| Formula | Space group | Functional | Result |
|---|---|---|---|
| FeMnPtPd2Ni3 | Pm | GGA-PBEsol | net magnetic moment μ 1.2 μB per atom |
| rhombohedral HfAs | R3m | optB86b-vdW | average DOS within approximately ±0.4 eV of the Fermi level 0.296 states/eV per atom |